CeClTe (No. 129) | r2SCAN+rVV10 (remark: the magnetic order is undecided) | maximum local moment m_max: 1.01 Bohr magnetons | J_s: 0.00 T | lowest energy among non-FM spin configurations, referenced to FM: 0.0 meV per magnetic atom
Cs5GdTeSe3 (Pmn21) | DFT (PBE) | maximum local moment m_max: 6.93 Bohr magnetons | J_s: 0.15 T | lowest energy among non-FM spin configurations, referenced to FM: 0.0 meV per magnetic atom
Co₅LaP₃ (No. 63) | r2SCAN meta-GGA | maximum local moment m_max: 0.92 Bohr magnetons | J_s: 0.32 T | abs(P(E_F)): 32 %
FeCo2Ir2 (R3m) | r2SCAN meta-GGA | maximum local moment m_max: 3.09 Bohr magnetons | J_s: 1.45 T | abs(P(E_F)): 46 % | lowest energy among non-FM spin configurations, referenced to FM: 4 meV per magnetic atom
Al₅CeNi₂ (No. 71) | r2SCAN meta-GGA | maximum local moment m_max: 0.90 Bohr magnetons | J_s: 0.00 T | abs(P(E_F)): 0.0 % | lowest energy among non-FM spin configurations, referenced to FM: -7 meV per magnetic atom
CrMn₃S₄ (No. 6) | r2SCAN+rVV10 | maximum local moment m_max: 4.10 Bohr magnetons | J_s: 0.07 T | abs(P(E_F)): 100 % | lowest energy among non-FM spin configurations, referenced to FM: -154 meV per magnetic atom
Eu2O2(SO4) (I-42m) | r2SCAN meta-GGA | maximum local moment m_max: 5.98 Bohr magnetons | J_s: 1.16 T | lowest energy among non-FM spin configurations, referenced to FM: 1 meV per magnetic atom
Ag₂Cl₆Ni (No. 12) | r2SCAN meta-GGA | maximum local moment m_max: 1.38 Bohr magnetons | J_s: 0.02 T | lowest energy among non-FM spin configurations, referenced to FM: 15 meV per magnetic atom